DFT results

compound & space group & case & theory & result \\
\hline
CuC2N3 & Cmcm & - & HSE06+BSE & median optical excitation energy 5.247 eV \\
LaLu$_{2}$TaO$_{7}$ & Cmcm & -0.75% biaxial strain in the (001) plane & DFT (r2SCAN) & median optical excitation energy 9.263 eV; energy relative to the unstrained structure 1.692 meV atom⁻¹; average in-plane stress (σ$_{xx}$ + σ$_{yy}$)/2 (tensile > 0) -2.333 GPa \\
Ag$_{5}$Cu$_{3}$ & P2/m & - & r2SCAN+SOC & computed bandgap 0.00 eV \\
Pd$_{3}$Ag & Cmmm & - & DFT (r2SCAN) & bulk elastic modulus 163 GPa \\